Q: What does optB88-vdW//rev-vdW-DF2 give for CH2CHCH2* dissociation to CH2CHCH* + H* at the (0001) surface of ruthenium (remark: not checked against measurements)?
A: The reaction energy (each species adsorbed separately) is -0.25 eV.

Task: estimate the r2SCAN+rVV10//rev-vdW-DF2 result for the reaction H2* + F* → HF* + H* on Mo(110) precovered with 8.0 O per nm² (1.12 nm² cell) (remark: not checked against measurements).
Answer: reaction energy (each species adsorbed separately) 0.36 eV